{"compound": "La₃AuGa₃Ge₂", "space_group": "P6̄2m, hexagonal", "method": "DFT (r2SCAN)", "spectral position of the reflectivity minimum [nm]": 500, "reflectivity at the dip wavelength [%]": 55}
{"compound": "MnRuGe", "space_group": "P6̄2m, hexagonal", "method": "DFT (r2SCAN)", "spectral position of the reflectivity minimum [nm]": 600, "reflectivity at the dip wavelength [%]": 49}
{"compound": "CaTa₄N₆", "space_group": "Cmcm, orthorhombic", "method": "DFT (r2SCAN)", "spectral position of the reflectivity minimum [nm]": 410, "reflectivity at the dip wavelength [%]": 28}
{"compound": "YNi₃Ga₂", "space_group": "P6/mmm, hexagonal", "method": "DFT (r2SCAN)", "spectral position of the reflectivity minimum [nm]": 720, "reflectivity at the dip wavelength [%]": 61}
{"compound": "HfCo₃Si₂", "space_group": "P6/mmm, hexagonal", "method": "DFT (r2SCAN)", "spectral position of the reflectivity minimum [nm]": 670, "reflectivity at the dip wavelength [%]": 44}
{"compound": "YMgZnIn", "space_group": "F4̄3m, cubic", "method": "DFT (r2SCAN)", "spectral position of the reflectivity minimum [nm]": 740, "reflectivity at the dip wavelength [%]": 43}
{"compound": "RbHgTe", "space_group": "Imm2", "method": "r²SCAN+rVV10", "spectral position of the reflectivity minimum [nm]": 400, "reflectivity at the dip wavelength [%]": 25}
{"compound": "Ca₂Mg₃Au₉", "space_group": "C222, orthorhombic", "method": "DFT (r2SCAN)", "spectral position of the reflectivity minimum [nm]": 650, "reflectivity at the dip wavelength [%]": 66}
{"compound": "YZr₂Ga₉", "space_group": "P4/mmm, tetragonal", "method": "DFT (r2SCAN)", "spectral position of the reflectivity minimum [nm]": 630, "reflectivity at the dip wavelength [%]": 59}
{"compound": "β′-CuZn", "method": "DFT (r2SCAN)", "spectral position of the reflectivity minimum [nm]": 490, "reflectivity at the dip wavelength [%]": 14}
{"compound": "ordered Hf₀.₅Zr₀.₅Fe", "space_group": "P4/mmm, tetragonal", "method": "DFT (r2SCAN)", "spectral position of the reflectivity minimum [nm]": 450, "reflectivity at the dip wavelength [%]": 50}
{"compound": "Hf₉InAl₂", "space_group": "P4/mmm, tetragonal", "method": "DFT (r2SCAN)", "spectral position of the reflectivity minimum [nm]": 690, "reflectivity at the dip wavelength [%]": 56}
{"compound": "Sr₃La₃ScTe₈", "space_group": "R3̄m, rhombohedral", "method": "r²SCAN+rVV10", "spectral position of the reflectivity minimum [nm]": 400, "reflectivity at the dip wavelength [%]": 24}
{"compound": "RhIrIn₂", "space_group": "P4/mmm, tetragonal", "method": "DFT (r2SCAN)", "spectral position of the reflectivity minimum [nm]": 460, "reflectivity at the dip wavelength [%]": 41}
{"compound": "ScZrTi2N4", "space_group": "P2/m", "method": "DFT (r2SCAN)", "spectral position of the reflectivity minimum [nm]": 420, "reflectivity at the dip wavelength [%]": 14}
{"compound": "Ba₂In₆Ge₃", "space_group": "P6̄2m, hexagonal", "method": "DFT (r2SCAN)", "spectral position of the reflectivity minimum [nm]": 560, "reflectivity at the dip wavelength [%]": 59}